Calculated properties

Task: estimate the PBEsol result for HfZrGe2As2 (space group P4mm).
Answer: bulk modulus 124 GPa

Q: What does PET-OMAD-S (machine-learned potential) give for Ba3MgSe4 (space group Pm-3m)?
A: The bulk modulus is 41 GPa.

Q: What does SevenNet-l3i5 (machine-learned potential) give for Sc3RbCu2O6 (space group C2/m)?
A: The bulk modulus is 103 GPa.

Task: estimate the PET-OMAD-S (machine-learned potential) result for Pb2Si2CGe3 (space group Cm).
Answer: bulk modulus 62 GPa

Task: estimate the PBEsol result for BaCa3BiTe2Br (space group Immm).
Answer: bulk modulus 32 GPa

Task: estimate the PET-OMat-S (machine-learned potential) result for PdAuIn2 (space group P-3m1).
Answer: bulk modulus 71 GPa

Q: What does PET-OMat-S (machine-learned potential) give for Mn3ZnS2Te2 (space group R3m) (remark: not the ground state)?
A: The bulk modulus is 40 GPa.

Task: estimate the PET-OMAD-S+D3(BJ) (machine-learned potential) result for SiSTe (space group P21/c).
Answer: bulk modulus 22 GPa

Q: What does PBEsol give for Cd2MgSeTe2 (space group Imm2)?
A: The bulk modulus is 43 GPa.

Q: What does rVV10 give for TiAsPS6 (space group R3)?
A: The bulk modulus is 22 GPa.

Q: What does PBEsol give for YHfZn2 (space group P4/mmm)?
A: The bulk modulus is 92 GPa.

Task: estimate the PBEsol result for MgTaIr2 (space group I4/mmm).
Answer: bulk modulus 241 GPa

Task: estimate the PBEsol result for KYTe2 (space group P-3m1).
Answer: bulk modulus 30 GPa

Q: What does PBEsol give for TaNbRu (space group I4mm)?
A: The bulk modulus is 243 GPa.

Q: What does PBEsol give for Bi3SbO2Se4 (space group Cm)?
A: The bulk modulus is 45 GPa.

Q: What does CHGNet 0.3.0+D3(BJ) (machine-learned potential) give for BaZrWO6 (space group P312)?
A: The bulk modulus is 73 GPa.

Task: estimate the SevenNet-0 (machine-learned potential) result for NbRhPtAg (space group I-4m2).
Answer: bulk modulus 208 GPa

Q: What does rVV10 give for ordered Ta0.25Nb0.75S2 (space group R3m)?
A: The bulk modulus is 52 GPa.

Q: What does PBEsol give for NbCu5 (space group F-43m)?
A: The bulk modulus is 180 GPa.

Task: estimate the PBEsol result for Ca6Se3S2 (space group C2/m).
Answer: bulk modulus 47 GPa

Q: What does PBEsol give for Ca4IrRh3Ag2 (space group Cm)?
A: The bulk modulus is 87 GPa.

Task: estimate the PET-MAD-S 1.6 (machine-learned potential) result for Ba3Mg3Sb2AsH3 (space group R3).
Answer: bulk modulus 35 GPa

Task: estimate the PBEsol result for ZrGeSiN4 (space group Imma).
Answer: bulk modulus 224 GPa

Task: estimate the PBEsol result for Ge7Si5C2 (space group R3m).
Answer: bulk modulus 90 GPa